First-principles data

At the r²SCAN level, the chromium manganese telluride CrMn<sub>2</sub>Te<sub>3</sub> (space group C2/m, no. 12) shows a net magnetic moment of 0.16 μB per atom.
According to PBE, La3Ni8Si6 (space group Fmmm) has a net magnetic moment of 0.00 μB per atom.
At the r²SCAN level, the osmium manganese cobalt silicide OsMnCoSi (space group F-43m, no. 216) shows a net magnetic moment of 1.00 μB per atom.
According to rev-vdW-DF2, ordered VSe<sub>0.25</sub>Te<sub>1.75</sub> (space group P3m1, no. 156) has a net magnetic moment of 0.29 μB per atom.
At the PBE level, the cobalt boride Co<sub>4</sub>B<sub>3</sub> (space group C2/c, no. 15) (+1% uniaxial strain along [001]) shows a net magnetic moment of 0.18 μB per atom.
At the PBE level, Co5AgNi4 (space group P3m1) shows a net magnetic moment of 1.10 μB per atom.
At the PW91 level, the manganese zinc sulfide MnZnS<sub>2</sub> (space group Cm, no. 8) shows a net magnetic moment of 0.00 μB per atom.
At the PBEsol level, a sheet of Br2 Fe1 Ga1 O2 (on the lattice of FeGaO2Cl2) shows a net magnetic moment of 0.00 μB per atom.
According to PBEsol, intermetallic TiWAl<sub>10</sub> (space group P312, no. 149) has a net magnetic moment of 0.00 μB per atom.
According to PBE, the potassium titanium sulfide KTiS<sub>2</sub> (space group R-3m, no. 166) (+1.5% biaxial strain in the (11-20) plane) has a net magnetic moment of 0.24 μB per atom.
At the LDA level, Cl2 I2 Mn1 Ni1 (space group Cm, no. 8) (+2.4% uniaxial strain along [001], other dimensions held) shows a net magnetic moment of 1.13 μB per atom.
At the PBE level, the lanthanum manganese vanadium oxide La<sub>2</sub>MnVO<sub>6</sub> (space group P4/mmm, no. 123) (remark: doubtful) shows a net magnetic moment of 0.49 μB per atom.
According to PBE, the calcium iron arsenide Ca<sub>5</sub>Fe<sub>2</sub>As<sub>6</sub> (space group Pbam, no. 55) has a net magnetic moment of 0.00 μB per atom.
According to rSCAN, HfCrSb2 (space group P-3m1) has a net magnetic moment of 0.00 μB per atom.
At the r²SCAN level, the hafnium tungsten titanium oxide Hf<sub>2</sub>WTiO<sub>8</sub> (space group Pm, no. 6) (-1.6% biaxial strain in the (001) plane) shows a net magnetic moment of 0.12 μB per atom.
According to PBE, the manganese ruthenium arsenide MnRuAs (space group P-62m, no. 189) (at 6 GPa) has a net magnetic moment of 1.29 μB per atom. Measurements on MnRuAs (Fe2P type, P-62m) at ambient pressure find a saturation moment per atom of 1.3 μB.
At the PBEsol0 level, LaNdO3 (space group P3m1) (+1.6% biaxial strain in the (0001) plane) shows a net magnetic moment of 0.60 μB per atom.
At the LDA level, intermetallic W<sub>7</sub>Co (space group Im-3m, no. 229) shows a net magnetic moment of 0.14 μB per atom.
At the LDA level, Cr1 Fe1 Ge1 Si1 (space group P2<sub>1</sub>, no. 4) (+1% biaxial strain in the (100) plane, other dimensions held) shows a net magnetic moment of 0.41 μB per atom.
According to PBE, the manganese platinum nickel germanide MnPtNiGe (space group F-43m, no. 216) has a net magnetic moment of 1.00 μB per atom.
According to HSE06, the neodymium nickel oxide Nd<sub>2</sub>NiO<sub>4</sub> (space group Fmmm, no. 69) (at 5 GPa) has a net magnetic moment of 0.00 μB per atom.
At the PBEsol+U level, the vanadium tantalum oxide VTaO<sub>4</sub> (space group R-3m, no. 166) shows a net magnetic moment of 0.33 μB per atom.
At the r²SCAN level, RbMn7O12 (space group Im-3) shows a net magnetic moment of 1.30 μB per atom.
At the r²SCAN level, intermetallic TiTa<sub>2</sub>NbCo<sub>8</sub> (space group P3m1, no. 156) (remark: doubtful) shows a net magnetic moment of 0.74 μB per atom.